DFT results

O vacancy–H complex near the amorphous Al2O3/bixbyite In2O3(001) interface, 1.2 Å into the a-Al2O3 from interface 1 by HSE06 hybrid DFT (remark: one site in one model; a lower structure may be missing; the passivant doesn't stay bonded at the defect; includes a wider rearrangement of the stack; its depth differs with its charge; not checked against measurements) → passivation reaction energy Er w.r.t. molecular H2, with the Fermi level midway between the VBM and CBM of In2O3 in the bixbyite structure (negative values exothermic) -2.20 eV
O-deficient site (V_O) with 2 H added, close to the a-SiO2/a-InGaZnO4 interface, 0.8 Å into the a-InGaZnO4 from interface 1 by r2SCAN meta-GGA (remark: one site in one model; a lower structure may be missing; the passivant doesn't stay bonded at the defect; includes a wider rearrangement of the stack; an unsure charge correction; its depth differs with its charge; not checked against measurements) → reaction energy for defect passivation using H2 molecules as source or sink of atoms, Fermi level at the middle of the amorphous InGaZnO4 band gap (exothermic negative) -3.45 eV